1. ordered W0.625Mo0.375(110) (space group P4/mmm), 6.7 Å thick film: HSE work function 4.86 eV
2. NiPdTaTe3, neutral Pd_{Ni} defect in a sheet, 36 atoms/cell: r²SCAN work function 4.69 eV
3. Al8Rh(100) (space group I4/mmm), 4.2 Å thick film: r²SCAN work function 4.30 eV
4. Mo4Si3V, (101)-oriented slab, film thickness ~11 Å, plane indexed on the ordered lattice: HISS work function 4.30 eV
5. AgMgSc4, (101)-oriented slab, ~13 Å thick, outermost Sc replaced by Zr: HSE work function 3.38 eV
6. Ni2Si2TiW(010) (space group P21/m), 9.0 Å thick film: r²SCAN work function 4.68 eV
7. AgTi2(100) (space group I4/mmm), 4.4 Å thick film: LDA work function 3.89 eV
8. Sc3Se2Te2(110) (space group C2/m), 11.1 Å thick film: r²SCAN work function 4.15 eV
9. Pt2SSe3, Sb substituting for Se (site 5 of 6) in a sheet, 16.7% Sb: r²SCAN (remark: doubtful) work function 5.93 eV
10. GaNiV(11-20) (space group P63/mmc), 6.2 Å thick film: r²SCAN work function 5.03 eV
11. EuPdGe3 (space group I4mm), (100) surface, 4.4 Å film: r²SCAN work function 4.25 eV
12. TiCoP (space group Pnma), (010) surface, 3.5 Å film: MS1 work function 4.31 eV
13. Hf2NZn(11-20) (space group R-3m), 9.6 Å thick film: r2SCAN+SOC work function 3.41 eV
14. MnCoNi2 (space group I4/mmm), (100) surface, 5.2 Å film: r²SCAN work function 4.54 eV
15. InGaSTe, Hg substituting for Ga in a sheet, 1 in 9: GGA-PBEsol (remark: doubtful) work function 5.36 eV
16. TaMnTe2, neutral Mn vacancy in a sheet, 32-atom cell: r²SCAN (remark: doubtful) work function 4.49 eV
17. HfZrNb2N4 (space group P3m1), (11-20) surface, 4.6 Å film: GGA-PBEsol work function 3.84 eV
18. Mo3Ti(010) (space group P21/m), 4.4 Å thick film: r²SCAN work function 4.51 eV
19. AuInPd2Sn2(10-10) (space group P-3m1), 15.9 Å thick film: optB88-vdW (remark: doubtful: the cells may differ in a second way, such as a distortion that only some of them made, so their differences needn't come from the stated change) work function 4.78 eV
20. Cu2MgMnS4(100) (space group I-42m), 10.6 Å thick film: r2SCAN+rVV10 work function 5.40 eV
21. Mg2SiZn, (010)-oriented slab, film thickness ~8 Å, plane indexed on the ordered lattice: AM05 work function 3.68 eV
22. AuBaNiP(101) (space group P4/nmm), 11.0 Å thick film: GAM work function 2.95 eV
23. BaCuGeSr(11-20) (space group R3m), 6.5 Å thick film: optB88-vdW work function 2.81 eV
24. AlAuHf(11-20) (space group P63/mmc), 4.4 Å thick film: LDA work function 4.42 eV
25. ordered Ta0.2Nb0.8(001) (space group I4/m), 9.8 Å thick film: HSE work function 3.49 eV
26. Al6Cu3Sr2(10-10) (space group P-62m), 20.1 Å thick film: r2SCAN+D3(BJ)-ATM work function 2.94 eV
27. Ag3Au2(001) (space group Immm), 21.5 Å thick film: r²SCAN work function 4.04 eV
28. Hf2RuZn(110) (space group P4/mmm), 13.6 Å thick film: HSEsol work function 4.42 eV
29. CaIrP, (100) film, about 8 Å thick (on the ordered crystal's own axes), with La for the outermost Ca: GGA-PBEsol work function 3.01 eV
30. Ga2AsSb (space group P21), (001) surface, 10.9 Å film: r²SCAN work function 3.94 eV
31. Rh5Ti(100) (space group Cmmm), 3.8 Å thick film: vdW-DF3-opt1 work function 5.01 eV
32. Al2PdPt8(001) (space group C2/m), 11.9 Å thick film: GGA-PBEsol work function 4.99 eV